[DFT-r2SCAN] CoNi₂ [I4/mmm]: mean Bader basin volume V_Bader of Co = 10.3 Å^3, mean Bader basin volume V_Bader of Ni = 10.7 Å^3
[DFT-r2SCAN] ordered LaPt₂Sb₀.₅As₁.₅ [P4̄m2]: PDOS(E_F) of lanthanum 5d orbitals per eV per atom of La = 0.28, PDOS(E_F) of lanthanum 4f orbitals per eV per atom of La = 0.072, PDOS(E_F) of platinum 5d orbitals per eV per atom of Pt = 0.21, PDOS(E_F) of antimony 5s orbitals per eV per atom of Sb = 0.033, PDOS(E_F) of antimony 5p orbitals per eV per atom of Sb = 0.17, PDOS(E_F) of arsenic 4s orbitals per eV per atom of As = 0.035